Computed values

Al8PAs3Sb4 (C2, No. 5), +0.75% axial strain in the [010] direction
functional: r²SCAN
electron band mass: 0.34 m₀

ordered Hf0.5Zr0.5O2 (P-4m2, No. 115)
functional: AM05
electron band mass: 0.82 m₀

hafnon (hafnium orthosilicate)
functional: GAM
remark: doubtful
electron band mass: 3.59 m₀

InGaAl2BAs5 (Cm)
functional: r²SCAN
electron band mass: 0.33 m₀

C4HN5 (P21/c, No. 14), +2.4% (010) biaxial strain
functional: r²SCAN+rVV10
electron band mass: 2.84 m₀

C6H6F8O6 (C2/c), at 2 GPa
functional: rVV10
electron band mass: 2.94 m₀

LiH3O2 (C2/m)
functional: r²SCAN-L
electron band mass: 0.57 m₀

β-tin(II) sulfide (Cmcm, No. 63), +1% (010) biaxial strain
functional: mBJ
electron band mass: 0.27 m₀
expt.: unstrained SnS (orthorhombic, Pnma): electron mass = 0.45 m_e (density-of-states)

CuNbO3 (C2/m, No. 12)
functional: GGA-PBEsol
remark: doubtful
electron band mass: 1.86 m₀

MgZrIrAl (F-43m, No. 216)
functional: LDA
electron band mass: 1.16 m₀

C4H10F4GeS2 (P21/c, No. 14), at 4.5 GPa
functional: PBEsol+D3(BJ)
remark: doubtful
electron band mass: 2.41 m₀

K5AgO2Se (P4/mmm, No. 123)
functional: HISS
remark: doubtful
electron band mass: 1.12 m₀

AlB4N5 (I-4m2, No. 119), -1% (100) biaxial strain
functional: LAK
electron band mass: 0.51 m₀

silicon diselenide (SiSe2) (P-3m1, No. 164), +2.25% (0001) biaxial strain
functional: rVV10
remark: doubtful: the gap is so narrow that the bands may be inverted
electron band mass: 0.29 m₀

C4H12Br6O4Ta2 (P-1, No. 2), at 1.5 GPa
functional: rev-vdW-DF2
remark: doubtful
electron band mass: 4.31 m₀

HfZr2S4Se2 (P-3m1, No. 164)
functional: rev-vdW-DF2
electron band mass: 0.52 m₀